First-principles data

At the DFT-PBEsol level, a two-dimensional (2D) nanosheet of Sb4S3SeTe2 (+2.4% uniaxial strain in its plane, at right angles to a shortest lattice vector) shows an a of 3.994 Å, a unit cell dimension b of 7.107 Å, a mean nearest-neighbor separation of 2.763 Å, a geometric thickness (center to center of the outermost atoms) of 6.892 Å, a smallest first-neighbour distance of sulfur of 2.615 Å and a maximum distance from S to its first-shell neighbors of 3.020 Å.